Computed values

Calculations on the band of the bend of CH bonded to two C and Hf (mixed with the C-C stretch of CH bonded to two C and Hf; the 4th highest in wavenumber of 6 such; 2 modes per cell) at the reacting site after the step O-H* + (O)2Hf(C5H5)(NMe2)* → (O)3Hf(C5H5)* + HNMe2 (earlier: HfCp(NMe2)3 binds at O-H and loses NMe2 as HNMe2, then the grafted group loses NMe2 as HNMe2 to another O-H) on OH-terminated amorphous SiO2 (4.1 OH nm⁻²) (1.5 nm² cell) with DFT-PBEsol (remark: such values missed their lab check in r2SCAN+rVV10; one small patch, and a learned potential made the glass; the product may have lower forms) yield a mean harmonic wavenumber weighted by IR intensity of 1010 1/cm.